TiTaW2 (space group P-3m1), neutral W vacancy (next to 4 Ti and 4 W), 36-atom cell by r²SCAN+SOC -> DOS within ~0.4 eV of EF 1.024 states/eV per atom
NiCoB₂ (space group Amm2, orthorhombic) by DFT (LDA) -> DOS within ~0.4 eV of EF 0.482 states/eV per atom